{"formula": "P42/mnm phase of SnO₂ containing 1.1×10²¹ tellurium atoms per cm³ in place of 4.17% of its tin atoms", "case": "regularly spaced neutral dopants, constrained to the pristine r2SCAN cell, no SO coupling", "xc": "TASK on r²SCAN geometries", "remark": "not checked against measurements", "⟨E⟩ of the Te p level in the conduction band w.r.t. the valence band top [eV]": 5.90, "bottom of the Te p level in the conduction band (above the valence band edge) [eV]": 5.64, "top of the Te-p-derived conduction-band states above the valence band maximum [eV]": 6.27, "fractional occupation of the Te p level in the CB [%]": 0.0, "share on Te of the Te p level in the conduction band [%]": 39}
{"formula": "vacant oxygen site near the boundary between amorphous SiO₂ and the (2̄01) face of β-phase Ga₂O₃", "case": "5.1 Å into the amorphous SiO2 from interface 1, total charge 0, reaction: Si-Si + H2 → Si-H + H-Si", "xc": "r²SCAN+rVV10", "remark": "one path at one site in one model; the reactants have a lower arrangement; not checked against measurements", "forward energy barrier [eV]": 1.74, "energy change of the reaction (products minus reactants) [eV]": -0.79}
{"formula": "adsorbate-free rutile-type SnO₂(110)", "case": "ordered monolayer of the thiol C12H23F3S (R-SH → RS* + H*, R = 12,12,12-trifluorododecyl, H* on a surface anion)", "xc": "BEEF-vdW on rev-vdW-DF2 geometries", "remark": "this kind of calculation missed its lab check; sensitive to the slab's thickness", "grafting density σ with minimum energy per molecule (σ = 2.33, 3.11 or 4.66) [molecules/nm²]": 2.33}
{"formula": "4H-SiC", "case": "B_Si–Sc_Si, 4H polytype, charge 0, C1 symmetry, local vibrational mode: the highest of 3, mainly a stretch of C-B", "xc": "PBEsol at r²SCAN's lattice", "remark": "may lie within the host's longitudinal optical band", "harmonic vibrational frequency [1/cm]": 967}
{"formula": "α-quartz SiO₂(101̄0) with a vicinal OH density of 7.6 per nm²", "case": "band of the symmetric C-H stretch of CH3 bonded to Si (3 modes per cell) at the reacting site after the step O-H* + SiMe3(NMe2) → O-SiMe3* + HNMe2, A_cell = 1.3 nm²", "xc": "DFT-PBEsol", "remark": "not checked against measurements; the product may have lower forms; rough, from few k-points", "in-plane IR intensity per cell (x + y) [km/mol]": 2.4}
{"formula": "a-InZnO (In:Zn = 1:2)", "case": "Zn atom (bonded to 4 O at 1.95 to 2.01 Å), quenched sample no. 3, free of defects", "xc": "LAK on r²SCAN geometries", "remark": "such values missed their lab check; a learned potential made the glass", "⁶⁷Zn quadrupole coupling constant (C_Q) [MHz]": 18.3}
{"formula": "the gas-phase ligand exchange SiHCl(CH3)2 + AlH3 → SiH2ClCH3 + AlH2(CH3)", "xc": "ωB97M-V//ωB97X-D3(BJ)", "remark": "not checked against measurements", "ΔH‡(298 K) relative to separated reactants on the singlet surface [kJ/mol]": 81.2}
{"formula": "bare monoclinic ZrO2(001)", "case": "ordered monolayer of the sulfonic acid C4H10O3S (R-SO3H → RSO3* + H*, R = butyl, H* on a surface anion), 3.73 molecules per nm², 1 per cell", "xc": "optB88-vdW on rev-vdW-DF2 geometries", "remark": "this kind of calculation missed its lab check; such changes were mostly too negative; the surface may rebuild to a lower form", "work function change upon coating (vacuum level shift, no band bending) [eV]": -0.88}
{"formula": "bare Si(100), with buckled dimers (p(2×2))", "case": "band of the antisymmetric Si-C stretch of CH3 bonded to Si (mixed with the rock of CH3 bonded to Si; 2 modes per cell) at the reacting site after the step SiMe3(NMe2) → SiMe3* + NMe2*, 1.2 nm² cell", "xc": "DFT-PBEsol", "remark": "not checked against measurements; the product may have lower forms; rough, from few k-points", "in-plane IR intensity per cell (x + y) [km/mol]": 36}
{"formula": "the aqueous oxidation of the Si-H bond of Si(GeH3)3-H (a cluster model of SiGe) by H2O2 with HCl", "case": "3 further explicit waters, etchant at 1 mol/L, its parts already together, one-step oxidation", "xc": "ωB97M-V/C-PCM//B3LYP-D4", "remark": "this method missed its lab check; probably too high, as this functional overestimates saddles with a long O-O bond", "Gibbs free energy barrier at 25 °C (largest rise from the reactants or any preceding minimum) [kJ/mol]": 140.1, "log10 of the Eyring rate constant per bond (s⁻¹) at 25 °C and 1 M preassociated etchant": -11.8}
{"formula": "wurtzite Al0.75Sc0.25N with O on 6.25% of the anion sites and compensating vacancies on 2.08% of the cation sites", "case": "(0001) film at -3% biaxial strain, one quasi-random Al35Sc12N45O3 cell, uniform polarization reversal through the layered hexagonal structure", "xc": "DFT (LDA)", "remark": "the same calculation in r2SCAN+rVV10 missed its lab check; real films switch at far lower fields", "homogeneous-switching coercive field from the path's steepest slope, forward [MV/cm]": 38.5, "backward intrinsic coercive field (maximum-slope estimate from the switching path) [MV/cm]": 38.4}
{"formula": "a-InZnO (In:Zn = 1:5)", "case": "O atom (bonded to 2 In and 3 Zn; 3.84 Å from the defect) at an O vacancy holding one H (charge -1; as H on metal; the missing O was bonded to 2 In and 2 Zn; nearest metals Zn at 1.8 Å, In at 2.3 Å, In at 2.4 Å, Zn at 2.7 Å and Zn at 3.6 Å)", "xc": "DFT (r2SCAN)", "remark": "such values missed their lab check; a learned potential made the glass; it may ionize in a larger cell; metals trap two of the electrons, and in HSE06 such forms are almost never as stable as charge +1", "C_Q(¹⁷O) [MHz]": 1.55, "electric-field-gradient (EFG) asymmetry η": 0.76}